DFT results

Within r2SCAN meta-GGA, MnNi3Ga2 in P-3m1, no. 164 (under biaxial strain of -0.75% in the (0001) plane) is found to have a net magnetic moment of 0.77 μB/atom.
Within WC, TiW2Co in Imm2, no. 44 is found to have a net magnetic moment of 0.32 μB/atom.
Within AM05+SOC, ScTiRuFe in F-43m, no. 216 (same cell size and shape as ScZrRuFe) is found to have a net magnetic moment of 0.12 μB/atom.
Mn8SeTe7 in P3m1 was studied in TASK (remark: not the ground state), where its net magnetic moment equals 2.50 μB/atom.
Rb2VF4 in I4/mmm, no. 139 was studied in r2SCAN+D3(BJ), where its net magnetic moment equals 0.00 μB/atom.
Within r2SCAN+rVV10, MnFeNi10 in C2/m is found to have a net magnetic moment of 1.14 μB/atom.
Within HSE06+D3(BJ), VClBr3 in Pmn21 (at 2 GPa) is found to have a net magnetic moment of 0.20 μB/atom.
Within PBEsol+SOC, LaCo2Si2 in I4/mmm (on the lattice of LaOs2Si2) is found to have a net magnetic moment of 0.26 μB/atom.
Within DFT-LDA, Mn2OsAl3 in P4/mmm, no. 123 is found to have a net magnetic moment of 0.67 μB/atom.
Within HSE06 hybrid DFT, Fe2Pd3Zn in P4/mmm, no. 123 is found to have a net magnetic moment of 1.24 μB/atom.
CoRh3Fe2Ga2 in Fmmm was studied in HISS, where its net magnetic moment equals 1.25 μB/atom.
Sc6Co2NiPt3 in I4mm was studied in HISS, where its net magnetic moment equals 0.15 μB/atom.
FeNi7 in Fm-3m, no. 225 was studied in OFR2, where its net magnetic moment equals 0.91 μB/atom.
Li2CdTi6C3 in Cm, no. 8 was studied in DFT (PBEsol), where its net magnetic moment equals 0.06 μB/atom.
VCuPd2 in I-4m2, no. 119 was studied in PBEsol+SOC, where its net magnetic moment equals 0.29 μB/atom.
Within rVV10, TaMoS3Te in P3m1, no. 156 (under biaxial strain of -2% in the (0001) plane) (remark: doubtful: two programs disagree under rVV10) is found to have a net magnetic moment of 0.00 μB/atom.
Within AM05+U, ZnVAlO4 in Imma, no. 74 is found to have a net magnetic moment of 0.29 μB/atom.
Sr2CuCoSi2 in P-4m2 was studied in HSE06 hybrid DFT, where its net magnetic moment equals 0.26 μB/atom.
Y3Fe2In in P4/mmm, no. 123 was studied in HSE06 hybrid DFT (remark: doubtful: it relaxed to a cell whose proportions differ from the given one's by over 8%), where its net magnetic moment equals 0.94 μB/atom.
Measurements on unstrained FePd3 (Cu3Au type, Pm-3m) find a saturation moment per atom of 1.06 μB (300 K). Within DFT (PBEsol), L12 FePd3 in Pm-3m, no. 221 (+4.5% biaxial (110) strain at constant perpendicular cell length) is found to have a net magnetic moment of 1.08 μB/atom.
Within rMGGAC, Mn2FePb in F-43m, no. 216 (remark: not the ground state; doubtful) is found to have a net magnetic moment of 0.46 μB/atom.
Within r2SCAN+rVV10, alpha-AuO2F6 (pressurized to 1 GPa) is found to have a net magnetic moment of 0.11 μB/atom.
CoMoN2 in P63/mmc, no. 194 (same cell size and shape as CdMoN2) was studied in optB88-vdW+SOC, where its net magnetic moment equals 0.71 μB/atom.
Within DFT (PBEsol), Fe2Ni4MgHgN2 in I4/mmm is found to have a net magnetic moment of 0.39 μB/atom.
Experiment gives unstrained Co2B (Al2Cu type, I4/mcm) a saturation moment per atom of 0.507 μB (bulk magnetic measurements). Within HSE06 hybrid DFT, Co2B in I4/mcm (+1.6% biaxial strain in the (001) plane) is found to have a net magnetic moment of 1.02 μB/atom.
Ca2MnI6 in P-31m, no. 162 was studied in r2SCAN meta-GGA, where its net magnetic moment equals 0.56 μB/atom.
CoNi2 in I4/mmm (-1% biaxial strain in the (001) plane) was studied in DFT-LDA, where its net magnetic moment equals 1.01 μB/atom.
Within r2SCAN meta-GGA, MnNi7 in Fm-3m, no. 225 is found to have a net magnetic moment of 1.06 μB/atom.
Within LAK, FePdPt2 in P4/mmm, no. 123 (uniaxially strained by -0.75% along [110]) is found to have a net magnetic moment of 1.20 μB/atom.
SrGdO4 in Cm, no. 8 (same cell size and shape as SrLaO4) was studied in HSE06 hybrid DFT (remark: doubtful: the cells may be in different spin or electronic states, so their differences needn't come from the stated change), where its net magnetic moment equals 1.00 μB/atom.
Within DFT (PBEsol), CrHfAs2 in P-3m1, no. 164 (under biaxial strain of -1% in the (0001) plane) is found to have a net magnetic moment of 0.00 μB/atom.
D022 VPd3 in I4/mmm (+4.5% shear strain between [100] and [001]) was studied in PBEsol+SOC, where its net magnetic moment equals 0.12 μB/atom.